First-principles data

DFT-PBEsol gives LaTlS2 (R-3m) (on the lattice of ErTlS2) a calculated bandgap energy of 1.1 eV.
rev-vdW-DF2 predicts that PtSnS2Te2 (P2/m, monoclinic) (-2.4% (001) biaxial strain) has a cell parameter a of 5.610 Å, a b lattice parameter of 3.837 Å, a unit cell dimension c of 6.771 Å, a density of 7.229 g cm⁻³, an average nearest-neighbor distance ⟨dNN⟩ of 2.556 Å and a shortest Pt–X distance (X in the first shell) of 2.420 Å.